| formula | space group | case | theory | remark | overall ΔE per removed atom [eV] |
|---|---|---|---|---|---|
| GaF3(01-12) with one added GaF3 unit | - | reaction Ga* + 3 F* + 2 HI(g) → GaFI2(g) + 2 HF(g) at the added Ga atom (originally bonded to 6 F), 2.01 nm² cell | RPBE//r2SCAN+rVV10 | r2SCAN+rVV10 missed its lab check on which materials etch | -0.24 |
| bulk crystalline LaF3 | P-3c1 | etch reaction LaF3(s) + 3 H2O(g) → La(OH)3(g) + 3 HF(g) | r2SCAN+rVV10 | - | 6.77 |
| (-111) HfF4 surface | - | reaction Hf* + 4 F* + H(Me2amd)(g) → Hf vacancy + HfF3(Me2amd)(g) + HF(g) (Me2amd = N,N'-dimethylacetamidinate) at a top Hf atom (originally bonded to 6 F), 1.78 nm² cell | ωB97M-V//r2SCAN+rVV10 | r2SCAN+rVV10 missed its lab check on which materials etch | 3.10 |
| fluorine-terminated m-HfO2(-111) with a F surface density of 18.3 nm⁻² | - | reaction Hf* + 4 F* + SiH4(g) → Hf vacancy + HfHF3(g) + SiH3F(g) at a top Hf atom (originally bonded to 6 F; already out on the surface, 6.3 Å from its lattice site), in a rebuilt form of the surface, 1.31 nm² cell | r2SCAN+rVV10 | this method missed its lab check on which materials etch; the surface has many rebuilt forms, and lower ones may exist; the surface is metastable, as it has a lower form | 3.60 |
| bulk crystalline MnCl2 | R-3m | etch reaction MnCl2(s) + 2 Hacnac(g) → Mn(acnac)2(g) + 2 HCl(g) (acnac = 4-iminopent-2-en-2-olate) | r2SCAN+rVV10 | a structure isn't fully relaxed; another spin state is close in energy | 2.50 |
| chlorinated monoclinic HfO2(-111), with 9.2 Cl per nm² | - | reaction Hf* + 4 Cl* + 3 Hdmae(g) → Hf vacancy + HfCl(dmae)3(g) + 3 HCl(g) (dmae = 2-dimethylaminoethoxide) at a top Hf atom (originally bonded to 4 O and 3 Cl), 1.31 nm² cell | RPBE//r2SCAN+rVV10 | r2SCAN+rVV10 missed its lab check on which materials etch; includes the strain of a crowded layer; may include a rearrangement of the surface | -1.32 |
| bulk crystalline SnF4 | I4/mmm | etch reaction SnF4(s) + CH3SH(g) → SnF3(SCH3)(g) + HF(g) | r2SCAN+rVV10 | - | 1.79 |
| bulk MgF2 | P42/mnm | etch reaction MgF2(s) + 2 CF3COOH(g) → Mg(CF3COO)2(g) + 2 HF(g) | r2SCAN+rVV10 | - | 3.43 |
| bulk crystalline SrF2 | Fm-3m | etch reaction SrF2(s) + CF3COOH(g) → SrF(CF3COO)(g) + HF(g) | RPBE//r2SCAN+rVV10 | only r2SCAN+rVV10 has a lab check's verdict | 2.84 |
| HfF4(100) | - | reaction Hf* + 4 F* + 4 iPrOH(g) → Hf vacancy + Hf(OiPr)4(g) + 4 HF(g) at a top Hf atom (originally bonded to 6 F), 1.52 nm² cell | HSE06-D3(BJ)//r2SCAN+rVV10 | r2SCAN+rVV10 missed its lab check on which materials etch | 4.77 |
| CoCl2(10-14) with an extra CoCl2 formula unit | - | reaction Co* + 2 Cl* + 2 Hhfac(g) → Co(hfac)2(g) + 2 HCl(g) at the added Co atom (originally bonded to 4 Cl), 1.49 nm² cell | r2SCAN+rVV10 | this method missed its lab check on which materials etch; another spin state is close in energy | 0.56 |
| bulk ScF3 | Pm-3m | etch reaction ScF3(s) + NMe3(g) → ScF3(NMe3)(g) | rev-vdW-DF2//r2SCAN+rVV10 | only r2SCAN+rVV10 has a lab check's verdict | 1.67 |
| (010) YF3 surface | - | reaction Y* + 3 F* + 3 SiBr4(g) → Y vacancy + YBr3(g) + 3 SiFBr3(g) at a top Y atom (originally bonded to 8 F), 1.66 nm² cell | r2SCAN+rVV10 | this method missed its lab check on which materials etch | 4.89 |
| bulk crystalline CuCl2 | C2/m | etch reaction CuCl2(s) + 2 CF3COOH(g) → Cu(CF3COO)2(g) + 2 HCl(g) | HSE06-D3(BJ)//r2SCAN+rVV10 | only r2SCAN+rVV10 has a lab check's verdict | 2.36 |
| (10-10) LaCl3 surface | - | reaction La* + 3 Cl* + HBr(g) → La vacancy + LaCl2Br(g) + HCl(g) at a top La atom (originally bonded to 8 Cl), 1.96 nm² cell | ωB97M-V//r2SCAN+rVV10 | r2SCAN+rVV10 missed its lab check on which materials etch | 5.38 |
| bulk crystalline CuCl | F-43m | etch reaction CuCl(s) + 2 CO(g) → CuCl(CO)2(g) | HSE06-D3(BJ)//r2SCAN+rVV10 | only r2SCAN+rVV10 has a lab check's verdict | 0.40 |
| (100) surface of β-ZrF4 with one ZrF4 unit added | - | reaction Zr* + 4 F* + 3 Hdmae(g) → ZrF(dmae)3(g) + 3 HF(g) (dmae = 2-dimethylaminoethoxide) at the added Zr atom (originally bonded to 6 F), 1.54 nm² cell | rev-vdW-DF2//r2SCAN+rVV10 | r2SCAN+rVV10 missed its lab check on which materials etch | 1.58 |
| bulk crystalline CoO | Fm-3m | etch reaction CoO(s) + 2 HCl(g) + 2 NH3(g) → CoCl2(NH3)2(g) + H2O(g) | rev-vdW-DF2//r2SCAN+rVV10 | only r2SCAN+rVV10 has a lab check's verdict; another spin state is close in energy | -1.59 |
| (100) LiF surface | - | reaction Li* + F* + Hacnac(g) → Li vacancy + Li(acnac)(g) + HF(g) (acnac = 4-iminopent-2-en-2-olate) at a top Li atom (originally bonded to 5 F), 1.18 nm² cell | RPBE//r2SCAN+rVV10 | r2SCAN+rVV10 missed its lab check on which materials etch | 2.99 |
| bulk La2O3 | P-3m1 | etch reaction 1/2 La2O3(s) + 3 CH3COOH(g) → La(CH3COO)3(g) + 1.5 H2O(g) | ωB97M-V//r2SCAN+rVV10 | only r2SCAN+rVV10 has a lab check's verdict | 0.13 |
| bare α-Al2O3(0001) | - | reaction Al* + 3 HCl(g) + CH3CN(g) → Al vacancy holding 3 H + AlCl3(CH3CN)(g) at a top Al atom (originally bonded to 3 O), 1.37 nm² cell | ωB97M-V//r2SCAN+rVV10 | not checked against measurements | -2.48 |
| fivefold site on the (01-12) surface of FeF3 | - | reaction Fe* + 3 F* + 2 HCl(g) → Fe vacancy + FeFCl2(g) + 2 HF(g) at a top Fe atom (originally bonded to 5 F), 1.33 nm² cell | r2SCAN+rVV10 | this method missed its lab check on which materials etch | 4.25 |
| amorphous AlF3 | - | reaction Al* + 3 F* + 2 CO(g) → Al vacancy + AlF3(CO)2(g) at a top Al atom (originally bonded to 5 F), 1.39 nm² cell | r2SCAN+rVV10 | not checked against measurements; one site of one small amorphous model | 3.22 |
| δ-phase ZnCl2(100) | - | reaction Zn* + 2 Cl* + PEt3(g) → Zn vacancy + ZnCl2(PEt3)(g) at a top Zn atom (originally bonded to 4 Cl), 1.82 nm² cell | rev-vdW-DF2//r2SCAN+rVV10 | not checked against measurements | 1.13 |
| TiO2 (rutile, P4₂/mnm, clean (110) surface) | - | reaction Ti* + 4 CH3SH(g) → Ti vacancy holding 4 H + Ti(SCH3)4(g) at a top Ti atom (originally bonded to 5 O), 1.15 nm² cell | ωB97M-V//r2SCAN+rVV10 | r2SCAN+rVV10 missed its lab check on which materials etch; sensitive to the slab's thickness | 0.85 |
| crystalline Fe | Im-3m | etch reaction Fe(s) + 2 HCl(g) + 2 NH3(g) → FeCl2(NH3)2(g) + H2(g) | RPBE//r2SCAN+rVV10 | only r2SCAN+rVV10 has a lab check's verdict | -1.00 |
| β-PbF2 (111) surface | - | reaction Pb* + 2 F* + 2 H2(g) → Pb vacancy + PbH2(g) + 2 HF(g) at a top Pb atom (originally bonded to 7 F), 1.35 nm² cell | ωB97M-V//r2SCAN+rVV10 | r2SCAN+rVV10 missed its lab check on which materials etch; may include a rearrangement of the surface; the vacancy's form may be peculiar to r2SCAN+rVV10 | 4.80 |
| bulk crystalline Y2O3 | Ia-3 | etch reaction 1/2 Y2O3(s) + 3 HCl(g) + en(g) → YCl3(en)(g) + 1.5 H2O(g) (en = ethylenediamine) | r2SCAN+rVV10 | - | -1.24 |
| non-crystalline HfOF2 | - | reaction Hf* + 4 F* + 3 Zn(C2H5)2(g) → Hf vacancy + HfF(C2H5)3(g) + 3 ZnF(C2H5)(g) at a top Hf atom (originally bonded to 6 F), 1.39 nm² cell | RPBE//r2SCAN+rVV10 | r2SCAN+rVV10 missed its lab check on which materials etch; one site of one small amorphous model | 4.39 |
| rutile SnO2(110) fluorinated to a coverage of 9.3 F atoms/nm² | - | reaction Sn* + 4 F* + 2 PEt3(g) → Sn vacancy + SnF4(PEt3)2(g) at a top Sn atom (originally bonded to 5 O and 1 F), 1.29 nm² cell | RPBE//r2SCAN+rVV10 | not checked against measurements; sensitive to the slab's thickness | 0.97 |
| bulk crystalline ZnF2 | P42/mnm | etch reaction ZnF2(s) + 2 NMe3(g) → ZnF2(NMe3)2(g) | HSE06-D3(BJ)//r2SCAN+rVV10 | only r2SCAN+rVV10 has a lab check's verdict | 0.59 |